| crystal | symmetry | theory | remark | result |
|---|---|---|---|---|
| orthorhombic Ga3LaBaO7 | Cmm2 | r²SCAN | - | high-frequency edge of the phonon DOS 824 cm-1; frequency of the uppermost LO branch as q → 0 824 cm-1; average phonon wavenumber 330 cm-1; Debye temperature from the mean phonon frequency 634 K; maximum phonon gap width Δω_max 39 cm-1; energy of zero-point lattice vibrations 61.4 meV/atom |
| tetragonal ordered HgGe0.5Si0.5P2 | I-4 | r²SCAN | signs depend on the cell's orientation | piezoelectric strain tensor component d14 4.4 pC/N; piezoelectric strain tensor component d15 0.2 pC/N; piezoelectric strain tensor component d31 -0.3 pC/N; piezoelectric strain tensor component d36 -4.7 pC/N |